- amorphous In-Ga-Zn-O (In:Ga:Zn = 10:1:1), hydroxyl's O at interstitial H (charge +1): LAK with a full core hole on r2SCAN geometries (remark: such values missed their lab check; a learned potential made the glass; some sites aren't minima in HSE06; some sites include a lasting rearrangement of the glass) centre of gravity of the oxygen K-edge absorption spectrum in the range 528–548 eV (broadened by 1 eV, calibrated to the experimental ZnO peak), mean for the 7 sites with 2 In and 1 Zn nearest neighbours 539.23 eV, site-averaged O K-edge XANES centroid for O coordinated by 3 In (13 sites, range 528–548 eV, broadening 1 eV, aligned to the experimental ZnO peak) 539.32 eV, mean shift of the O K-edge absorption onset relative to the same atom in the defect-free structure (28 sites) 2.09 eV, O K-edge XANES onset shift vs. the same atom without the defect (min of 28 sites) 1.19 eV, shift of the O K-edge absorption threshold with respect to the same atom in the absence of the defect, maximum across 28 sites 2.49 eV, O K-edge NEXAFS onset shift scatter (1σ, N = 28 sites) 0.36 eV